Calculated properties

formula; symmetry; case; theory; remark; result
CoSi; No. 198; helium interstitial, another low site, He next to 1 Co and 3 Si, 1.51 Å from the nearest ideal Co site; r²SCAN; not checked against measurements; "relative energy (above r2SCAN's most stable site, which has He next to 2 Co and 1 Si; without zero-point energy) 0.17 eV"
reaction Si2Cl6* → 2 SiCl3* on Si-terminated PtSi(011) (axes b < a < c) precovered with 5.7 Cl per nm²; -; 1.58 nm² cell; r2SCAN+rVV10//rev-vdW-DF2; "the same calculation in rev-vdW-DF2 missed its lab check on clean surfaces' barriers; the layer rearranges into a higher form than its reference, and a lower one may exist; a lower path, on which other bonds change too, may exist; the clean surface's value is doubtful; it binds differently on the clean surface"; energy of the transition state less that on the clean surface, both relative to the gas 3.76 eV
gas-phase silylation reaction Sc(N(CH₃)₂)3 + SiH₄ → Sc(N(CH₃)₂)2(SiH₃) + HN(CH₃)₂; -; -; transition-state theory with Eckart tunneling on PW6B95-D3(BJ)//ωB97X-D3(BJ); not checked against measurements; "log10 of the rate constant in cm³ molecule⁻¹ s⁻¹ (100 °C, high-pressure limit) -19.5; log10 of the rate constant in cm³ molecule⁻¹ s⁻¹ (200 °C, high-pressure limit) -17.5; log10 of the rate constant in cm³ molecule⁻¹ s⁻¹ (300 °C, high-pressure limit) -16.5; log10 of the rate constant in cm³ molecule⁻¹ s⁻¹ (400 °C, high-pressure limit) -15.8"
beta-Si₃N₄; No. 176; defect pair of antisite silicon on the nitrogen sublattice and hafnium on the silicon site, charge -2, spin 1/2, on the N site with 3 Si at a mean 1.74 Å, about C1 symmetry, nucleus: Si with 3 N at 1.78 to 1.83 Å and 1 Si at 2.39 Å, 2.39 Å from the atom with the most spin; DD-PBE0 on HSE06 geometries; the isotropic part lacks core polarization; "isotropic ²⁹Si hyperfine coupling a 14.8 MHz; axial ²⁹Si hyperfine coupling b (A∥ = a + 2b) -14.5 MHz"
clean Pt(111); -; N atom (bonded to 3 H, and to Pt of the surface) of intact adsorbed NH3, coverage 0.94 per nm²; r2SCAN ΔSCF on r2SCAN+rVV10 geometries; -; core-level N 1s binding energy (from the Fermi level, calibrated to one measured line) 400.09 eV
rock-salt PbSe; -; magnesium interstitial, with the pure elements as reservoirs; rev-vdW-DF2 with HSE06 band edges; "a lower state may be missing; not checked against measurements"; "formation energy with Fermi level in mid gap -0.39 eV; most stable charge with Fermi level in mid gap 2 e"
Ta; No. 229; rhodium on a lattice site; PBEsol on r2SCAN geometries; not checked against measurements; solution energy (against bulk Rh) -1.28 eV
4H-SiC; -; defect pair of a vacant silicon site and magnesium on the silicon site, on the hexagonal site of Si and the quasi-cubic site of Si, net spin 2 μB at charge -2 and 3 μB at charge -3; HISS; "the same atoms are lower as another defect; the spin is unsure; may be a broken-symmetry spin state; the pair isn't bound at some charges; such barriers missed their lab check, and real ones can be far lower"; "classical capture barrier from the configuration-coordinate curves (electron capture at charge -2) 0.76 eV; Marcus capture barrier (electron capture at charge -2) 0.55 eV"
Mn substituting for Ru at the Σ7 (321)[-111] symmetric tilt grain boundary in CsCl-type RuAl; -; 1.0 solute atoms per nm²; r²SCAN; not checked against measurements; segregation energy from the same sort of site in bulk RuAl (negative if bound) (most stable site) -0.17 eV
a-InZnO (In:Zn = 1:5); -; "Zn atom (bonded to 4 O; 3.90 Å from the defect) at interstitial H (charge -1; as H on metal; nearest metals Zn at 1.7 Å, Zn at 1.7 Å, Zn at 2.6 Å, In at 2.6 Å and In at 3.3 Å)"; LAK on r2SCAN geometries; "such values missed their lab check; a learned potential made the glass; usually not the lowest form at this charge"; quadrupole coupling C_Q of ⁶⁷Zn 21.2 MHz
MoSi₂; No. 139; (001) cleavage through a layer of substitutional Sc on Mo sites, C11b structure, 2.44 Sc per nm² or 1 per 4 primitive cells of the plane, neutral cell, cut between atomic planes 1.33 Å apart, with Si outermost on both sides; r²SCAN; -; "rigid separation energy (at a rigid opening of 0.25 Å) 0.360 J/m²; rigid separation energy (at a rigid opening of 0.45 Å) 0.940 J/m²; rigid separation energy (at a rigid opening of 0.57 Å) 1.326 J/m²; rigid separation energy (at a rigid opening of 0.65 Å) 1.585 J/m²; rigid separation energy (at a rigid opening of 0.9 Å) 2.355 J/m²; rigid separation energy (at a rigid opening of 1.4 Å) 3.485 J/m²"
CuAu-I ordered InGaAs2; P-4m2; C on As's site next to interstitial H, In and Ga in alternate (001) planes (the real alloy is mostly random), charge 0, Cs symmetry, local vibrational mode: the 4th highest of 6; r²SCAN; the structure may be metastable in r2SCAN; "share of the mode's kinetic energy (on the defect's C) 0.80; share of the mode's kinetic energy (on the defect's H) 0.12; share of the mode's kinetic energy (on a Ga 2.01 Å from the defect's C) 0.07; angle of the motion from the c axis (for the defect's C) 41 degrees"
rutile GeO₂; No. 136; tantalum on the germanium site, in its lowest form at each charge; DD-r2SCAN; "the supercell may bias an open shell's anisotropy; not checked against measurements"; "slope of the formation energy with tensile biaxial strain in the (001) plane (charge 0) -99 meV/%; slope of the formation energy with tensile strain under uniaxial stress along [100] (charge 0) -26 meV/%"
P_In defect near the interface between Al₂O₃ and In-terminated InP(001); -; 0.9 Å into the InP from interface 1, the upper cation-terminated (001) face of InP against Al2O3, at a site bonded to 2 O + 2 P, Fermi level at the VBM of InP, against black P and tetragonal In; HSE06; "one site in one model; a hybrid's energy for a metal is a doubtful reference; not checked against measurements"; formation energy (charge +2) -1.62 eV
interstitial O atom in the vicinity of the a-HfO₂/a-In₂O₃ interface; -; 0.0 Å into the amorphous HfO2 from interface 1, bonded to 1 Hf + 2 O at charge +2, bonded to 2 Hf + 1 In at charge -2; HSE06; "one site in one model; this method missed its lab check; includes rebonding"; "vertical level above valence band of amorphous In2O3 (charge +1 to 0) 2.79 eV; relaxation energy after the vertical transition (charge +1 to 0) 1.78 eV; mass-weighted displacement ΔQ between the charge states (+1/0) 14.1 amu^½ Å"
gas-phase protolysis Ru(acac)2(CO)2 + HCl → Ru(acac)Cl(CO)2 + Hacac; -; Hacac: acetylacetone (enol), acac: acetylacetonate; transition-state theory with Eckart tunneling on PBE0-D3(BJ)//ωB97X-D3(BJ) (ωB97X-V for some structures); the same calculation in ωB97M-V missed its lab check on rates; "log10 of the rate constant in cm³ molecule⁻¹ s⁻¹ (100 °C, high-pressure limit) -23.1; log10 of the rate constant in cm³ molecule⁻¹ s⁻¹ (200 °C, high-pressure limit) -21.0; log10 of the rate constant in cm³ molecule⁻¹ s⁻¹ (300 °C, high-pressure limit) -19.7; log10 of the rate constant in cm³ molecule⁻¹ s⁻¹ (400 °C, high-pressure limit) -18.7"
HfO₂ in the antipolar orthorhombic Pbca structure with a non-compensated O vacancy content of 1.56% (per O site); -; clamped to the polar phase's (001) plane at 0% biaxial strain, in its own lowest orientation, Hf32O63 cell; PBEsol; not checked against measurements; energy relative to the polar Pca21 film -16.9 meV per formula unit
HfZrO₄; No. 7; defect pair of nitrogen on the oxygen site and lanthanum on the hafnium site, polar orthorhombic phase, Hf and Zr in alternate (001) planes, charge +2, on the O site with 2 Hf at 2.12 to 2.24 Å and 2 Zr at 2.15 to 2.26 Å; r²SCAN; "such values missed their lab check, which had only other elements; the frozen core may make Hf's shifts 10 to 20% too large"; initial-state Hf 4f binding-energy shift from the perfect crystal (one atom 2.6 Å from the defect's centre) 0.07 eV
reaction Ni(iPr-dad)2(g) + 25 O3(g) → Ni(s) + 12 CO2(g) + 4 HCN(g) + 13 H2(g) + 25 O2(g) + H2O(g); -; iPr-dad: 1,4-diisopropyl-1,4-diazabutadiene; optB88-vdW//rev-vdW-DF2; this method missed its lab check, putting depositions too far uphill; "electronic reaction energy -74.28 eV; reaction free energy with each gas at 1 bar (200 °C) -96.02 eV; reaction free energy with each gas at 1 bar (300 °C) -100.04 eV; reaction free energy with each gas at 1 bar (400 °C) -104.04 eV"
NiAl; No. 221; randomly distributed substitutional Mg on Al sites, 25.0 per 100 lattice sites, or 50% of the Al sites; PBEsol; -; "typical distance from Al to the nearest Al 2.91 Å; typical distance from Al to the nearest Mg 2.91 Å; typical distance from Al to the nearest Ni 2.45 Å; typical distance from Mg to the nearest Mg 2.89 Å; typical distance from Mg to the nearest Ni 2.54 Å; typical distance from Ni to the nearest Ni 2.77 Å"
alpha-quartz SiO₂; No. 154; defect pair of a lithium interstitial and tin on the silicon site, charge 0, spin 1/2, about C1 symmetry, nucleus: Sn with 4 O at 1.96 to 2.11 Å, part of the defect and with the most spin; PBEsol on HSE06 geometries; -; net spin on the atom (in its Voronoi cell) 0.428 electrons
monoclinic ZrO2; P21/c; Mn on Zr's site, charge +1, spin 2, about C1 symmetry, nucleus: Mn with 6 O at 1.83 to 2.05 Å, part of the defect and with the most spin; DD-PBE0 on HSE06 geometries; -; net spin on the atom (in its Voronoi cell) 2.944 electrons
interstitial oxygen in amorphous indium gallium zinc oxide (In:Ga:Zn = 1:2:1); -; at a site where it rests at charge 0 as a peroxide ion, with O bonded to Ga at 1.91 Å, Zn at 1.94 Å, and O bonded to Ga at 1.87 Å; HSE06 (relaxed in HSE06); "a learned potential made the glass; not checked against measurements, and a related check on crystals missed; one site in one model; includes a lasting rearrangement of the glass"; "transition level below conduction band (-1/-2) 1.45 eV; transition level above valence band (0/-2) 1.59 eV; transition level above valence band (-1/-2) 1.37 eV"
single Au adatom on the Mo(100) surface; -; -; PBEsol; "the same calculation in r2SCAN+rVV10 missed its lab check on barriers; a lower route may have been missed"; "hopping diffusion barrier in the easiest direction 0.528 eV; hopping diffusion barrier in the second easiest direction 0.574 eV"
OH adsorbed on Al/Rh-terminated RhAl(110) precovered with 3.0 AlCl per nm²; -; 1.01 nm² cell; rev-vdW-DF2; "this method missed its lab check on clean surfaces; the search may have missed a lower arrangement of the layer"; "formation energy (against H2O(g) and H2(g)) -0.64 eV; change in adsorption energy from the clean surface (positive if weaker) 0.04 eV"
adsorbed HCO on Rh(211) bearing 1.7 preadsorbed 1,1,1,5,5,5-hexafluoroacetylacetonate (hfac) groups per nm²; -; 1.78 nm² cell, hfac: hexafluoroacetylacetonate; r2SCAN+rVV10//rev-vdW-DF2; "the same calculation in rev-vdW-DF2 missed its lab check on clean surfaces; the layer has a lower arrangement that the search missed; the search may have missed a lower arrangement of the layer; the slab's lower magnetic state isn't used; the clean surface's cell may differ in width"; change in adsorption energy from the clean surface (positive if weaker) 0.12 eV
amorphous In-Ga-Zn oxide (In:Ga:Zn = 5:1:3); -; "O atom (bonded to 2 In and 2 Zn; 2.99 Å from the defect) at an O vacancy with one H 3.0 Å away (charge -1; as H on metal; the missing O was bonded to 1 Ga and 2 Zn; the metals nearest to the vacant site are Ga at 1.6 Å, Zn at 1.7 Å, Zn at 2.0 Å, Zn at 3.0 Å and Zn at 3.2 Å)"; HSE06 on r2SCAN geometries; "such values missed their lab check; a learned potential made the glass; it may ionize in a larger cell; metals trap two of the electrons, and in HSE06 such forms are almost never as stable as charge +1"; quadrupole coupling C_Q of ¹⁷O 1.65 MHz
InSb (F-43m) with Zn on 6.25% of the In sites (9.0×10²⁰ cm⁻³); -; periodic array of neutral dopants, at the undoped r2SCAN+rVV10 lattice, no spin-orbit coupling; HSE06 on r2SCAN geometries; this method missed its lab check; "rise of the absorption edge (undoped host with as many holes in rigid bands) 0.608 eV; optical effective mass (undoped host with as many holes in rigid bands) 0.393 m_e; unscreened plasma energy (undoped host with as many holes in rigid bands) 1.78 eV"
a-InGaO (In:Ga = 1:2); -; "In atom (neighbours O at 2.13, 2.13, 2.14, 2.20, 2.21 and 2.31 Å; nearest metal Ga at 3.00 Å; 5.85 Å from the defect) at an O vacancy holding one H (charge 0; as H on metal; the missing O was bonded to 1 In and 2 Ga; nearest metals Ga at 1.8 Å, Ga at 1.9 Å, In at 2.5 Å, In at 3.3 Å and Ga at 3.4 Å)"; LAK on r2SCAN geometries; "a learned potential made the glass; this form is never the stable one in HSE06"; "net s spin on the atom (in its PAW sphere) 0.002 electrons; net p spin on the atom (in its PAW sphere) 0.002 electrons; net d spin on the atom (in its PAW sphere) 0.001 electrons"
Cl on O's site in a stack of monoclinic HfO2(010) between TiN(001) electrodes with 3.7 more O per nm²; -; 10.2 Å from the electrode's outer plane at interface 1, in the monoclinic HfO2, at a site bonded to 3 Hf, 9.4×10¹³ per cm²; HSE06; "one site in one model; includes a wider rearrangement of the stack; not checked against measurements"; formation energy at the electrode's Fermi level (against Cl2 molecules and O2 molecules) 4.77 eV
gas-phase dissociative electron attachment e⁻ + Pt(OH)(acac) → Pt(OH) + acac⁻; -; acac: acetylacetonato; B2GP-PLYP-D3(BJ)//ωB97X-D3(BJ); not checked against measurements; thermochemical threshold energy at 0 K 0.77 eV
W(110) + 0.5 ML O (3-fold hollow, 2×1); -; recoil ejection of WO from the surface, kick along the outward normal to the group WO as a whole with ligands that it shared with its neighbours, which has 10 W-W and 2 O-W bonds to the surface and whose W lies 1.20 Å below the highest atom, 1.13 nm² cell at 0 K, one trajectory after a recoil of 10.74 eV, the departing fragment being the kicked atoms with any ligands that hung on them, less any that have broken away; r2SCAN molecular dynamics; -; "magnetic moment within the departing fragment's atomic spheres (at 202.41 fs) 4.44 μB; magnetic moment within the departing fragment's atomic spheres (at 268.41 fs) 4.49 μB; magnetic moment within the departing fragment's atomic spheres (at 349.4 fs) 4.52 μB"